{"formula": "CuAu-I ordered InGaAs2", "case": "bromine diffusing interstitially, an ordered alloy, path: the lowest for long-range travel within one plane, charge -1", "xc": "r²SCAN", "remark": "not checked against measurements", "lowest principal value of the saddle's elastic dipole less the ground state's orientation average (positive if it expands the crystal) [eV]": -2.8, "middle principal value of the saddle's elastic dipole less the ground state's orientation average (positive if it expands the crystal) [eV]": 1.1, "highest principal value of the saddle's elastic dipole less the ground state's orientation average (positive if it expands the crystal) [eV]": 11.7}
{"formula": "3C-SiC", "sg": "F-43m", "case": "S migration by the vacancy mechanism, path: the lowest for long-range travel, on Si's site, paired with a vacancy of Si, charge +1", "xc": "r²SCAN", "remark": "not checked against measurements", "lowest principal value of the saddle's elastic dipole less the ground state's orientation average (positive if it expands the crystal) [eV]": -5.8, "middle principal value of the saddle's elastic dipole less the ground state's orientation average (positive if it expands the crystal) [eV]": 10.2, "highest principal value of the saddle's elastic dipole less the ground state's orientation average (positive if it expands the crystal) [eV]": 27.4}